Calculated properties

CdZnTe (Cd fraction 0.114) (F$\bar{4}$3m), random alloy
functional: r2SCAN+rVV10
average Cd–Te bond length: 2.79 angstrom
average Zn–Te bond length: 2.64 angstrom

SrThBr6 (Pmma), Sr on Th's site, in the growth that favours it most
functional: r2SCAN+rVV10 with HSE06 band edges
remark: further charges may be stable
formation energy (E$_{F}$ = E$_{g}$/2): 0.77 eV

BaPdS2 (Cmcm), interstitial Ba, in the growth that favours it most
functional: r2SCAN+rVV10 with HSE06 band edges
remark: further charges may be stable
formation energy (E$_{F}$ = E$_{g}$/2): 2.50 eV

rock-salt SrTe (Fm-3m), N on Te's site
functional: r2SCAN+rVV10 with HSE06 band edges
remark: further charges may be stable
spectral width of the emission at T = 300 K (e⁻ capture, initial q = 0): 0.42 eV

Ca$_{3}$ZnO$_{4}$ (P4/mmm), (112) surface, outermost layer CaO, subsurface CaZnO$_{2}$, from the bulk band edges
functional: HSE06
ionization potential (IP): 4.72 eV

TlSnPS$_{4}$ (Pna2$_{1}$), (100) surface, outermost layer S, subsurface S and Tl, from the bulk band edges
functional: HSE06
E$_{vac}$ − E$_{CBM}$: 3.37 eV

SrCaP2 (P-62m), Ge on P's site, site 2e at 0 0 0.19, in the growth that favours it most
functional: r2SCAN+rVV10 with HSE06 band edges
defect formation energy at the valence band maximum (q = +2): 1.70 eV
defect formation energy at the valence band maximum (q = +1): 1.20 eV
defect formation energy at the valence band maximum (q = 0): 1.38 eV
defect formation energy at the valence band maximum (q = -1): 1.95 eV

hexagonal yttrium oxide sulfide (P$\bar{3}$m1), S vacancy defect (VS)
functional: HSE06
remark: further charges may be stable
transition level ε(2+/+) measured from the VBM: 2.17 eV
transition level ε(2+/+) measured down from the CBM: 1.97 eV
transition level ε(+/0) measured from the VBM: 3.01 eV
transition level ε(+/0) measured down from the CBM: 1.13 eV

C$_{8}$H$_{6}$Cl$_{2}$O$_{4}$ (Pnma), O vacancy defect (VO), 8d site (0.1, 0.1, 0.12), in equilibrium with the host's decomposition products
functional: r2SCAN+rVV10 with HSE06 band edges
remark: Its formation energy is below zero at every Fermi level, so either the crystal takes up this defect in bulk, or a competing phase that would limit it isn't listed
defect formation energy at the valence band maximum (q = 0): -0.79 eV

FeSi-type ZrSb, (111) surface, outermost layer Zr, subsurface 3 Sb and, on the other side, outermost layer Sb, subsurface 3 Zr
functional: r2SCAN
avg. surface energy γ$_{s}$: 1.29 J m-2
mean tensile surface stress τ (in-plane average): 1.4 N/m

TlCdCl$_{2}$F (P2$_{1}$/m)
functional: r2SCAN+rVV10
single-layer electron affinity: 2.95 eV
monolayer thickness t (top to bottom atomic plane): 4.37 angstrom
bulk layer spacing d: 6.49 angstrom
minimum interlayer atom–atom distance: 3.42 angstrom

Gd2(C3H2O6)3·6H2O (R32), (0001) surface, ending in 3 H over 3 H, 3 O and Gd, from the bulk band edges
functional: HSE06
E$_{vac}$ − E$_{CBM}$: 1.32 eV

double perovskite Sr$_{2}$YSbO$_{6}$, Y vacancy defect (VY)
functional: r2SCAN with HSE06 band edges
transition level ε(3+/+) measured from the VBM: 1.06 eV
transition level ε(3+/+) measured down from the CBM: 4.71 eV
transition level ε(+/0) measured from the VBM: 1.32 eV
transition level ε(+/0) measured down from the CBM: 4.45 eV
transition level ε(2−/3−) measured from the VBM: 1.80 eV
transition level ε(2−/3−) measured down from the CBM: 3.97 eV

PrHo$_{3}$S$_{6}$ (P2$_{1}$/m), (100) surface, outermost layer S, subsurface Ho and S, from the bulk band edges
functional: HSE06
remark: 4f levels left out
ionization potential (IP): 5.79 eV

tetragonal caesium bifluoride, (101) surface, outermost layer half a layer of Cs, subsurface F, from the bulk band edges
functional: HSE06
E$_{vac}$ − E$_{CBM}$: -0.41 eV

Cu$_{2}$MgO$_{4}$ (I4$_{1}$/a), Mg interstitial ($\mathrm{Mg_{i}}$), at the chemical potentials of the host's decomposition phases
functional: r2SCAN with HSE06 band edges
remark: further charges may be stable
defect formation energy at the valence band maximum (q = +2): 0.73 eV